Calculated properties

RPBE//rev-vdW-DF2 gives detachment of the CH₂CH₂CHCHCH₂CHCHCH ring from Cu(cyclo[CH₂CH₂CHCHCH₂CHCHCH])* on Cu(111), with both the ring and Cu remaining adsorbed (remark: this method puts whole depositions too far uphill) a ΔE_rxn (species adsorbed separately) of 0.60 eV.
optB88-vdW//rev-vdW-DF2 gives *MoO₂(CH₃)Br + *H → *MoO₂Br + *CH₄ on Mo(321) (remark: this method puts whole depositions too far uphill) a ΔE_rxn (species adsorbed separately) of 0.10 eV.
optB88-vdW//r²SCAN+rVV10 gives the reaction Ru(EtCp)2 → C14H17Ru* + H* (by C-H scission; Ru(EtCp)2 = bis(ethylcyclopentadienyl)ruthenium) at a full inhibitor layer of 2,2,6,6-tetramethyl-3,5-heptanedione (enol) (bound by Hthd → C11H19O2* + ½ H2; 1.9 per nm²) on bare Ru(0001) surface (in-plane cell area 1.57 nm²) (remark: not checked against measurements) an energy change of reaction from isolated reactants to adsorbed products of 0.99 eV.
optB88-vdW//rev-vdW-DF2 gives SiIOC(CH₃)(CHC(CH₃)(O))* → SiOC(CH₃)(CHC(CH₃)(O))* + I* on Ni/Si-terminated NiSi(111) (remark: not checked against measurements; the surface itself rearranges) a ΔE_rxn (species adsorbed separately) of -0.40 eV.
RPBE//rev-vdW-DF2 predicts that the reaction CH3NH2* → CH3NH* + H* on Si-terminated hexagonal MoSi2(10-11) (remark: not checked against measurements) has a ΔE_rxn (species adsorbed separately) of -0.33 eV.
ωB97M-V//r²SCAN+rVV10 predicts that the reaction O-H* + Ru(PhEt)(Et-chd) → O-Ru(Et-chd)(PhEt·H)* (Ru(PhEt)(Et-chd) = (1-ethyl-1,4-cyclohexadiene)(ethylbenzene)ruthenium) on methylated a-SiO₂ slab modeling SiOCH, bearing 2.8 Si-CH₃ groups and 1.4 OH groups per nm² (in-plane cell area 1.45 nm²) (remark: not checked against measurements; one patch of a glass that a learned potential made; the slab may have a lower form) has an energy change of reaction from isolated reactants to adsorbed products of -0.49 eV.
rev-vdW-DF2 gives the reaction Ir(hfac)(CO)* → Ir(hfac)* + CO* on Ir(111) (hfac: hexafluoroacetylacetonate) (remark: this method puts whole depositions too far uphill) a ΔE_rxn (species adsorbed separately) of -0.08 eV.
r²SCAN+rVV10//rev-vdW-DF2 gives the reaction C2* → 2 C* on Si/Ti-terminated C54-TiSi2(131) (axes a < b < c) (remark: not checked against measurements; the surface itself rearranges) a ΔE_rxn (species adsorbed separately) of 0.61 eV.